Task: estimate the r2SCAN meta-GGA result for the Dy2 O12 W3(01-12) surface (R-3c, no. 167) (remark: 4f levels left out).
Answer: valence band maximum below the vacuum level 8.3 eV

Q: What does r2SCAN+rVV10 give for the K1 O5 Sc3(100) surface (Pnma, no. 62)?
A: The valence band maximum below the vacuum level is 5.1 eV.

Task: estimate the r2SCAN meta-GGA result for the N24 Ta7 Zr9(40-41) surface (R-3, no. 148).
Answer: valence band maximum below the vacuum level 5.4 eV

Task: estimate the r2SCAN+U+rVV10 result for the (100) surface of TiVO4(OH) (P21/c).
Answer: valence band maximum below the vacuum level 8.1 eV

Q: What does r2SCAN meta-GGA give for the As4 B1 F4 O6 Rb1(110) surface (F-43m, no. 216)?
A: The valence band maximum below the vacuum level is 7.8 eV.

Q: What does r2SCAN meta-GGA give for the (111) surface of B-Ta2O5 (C2/c)?
A: The valence band maximum below the vacuum level is 7.6 eV.

Q: What does r2SCAN+rVV10 give for the (001) surface of Cs4Ca3I10 (I4/mmm)?
A: The valence band maximum below the vacuum level is 5.9 eV.

Q: What does r2SCAN+U give for the (-114) surface of Ni11Fe2O14 (P-1)?
A: The valence band maximum below the vacuum level is 5.2 eV.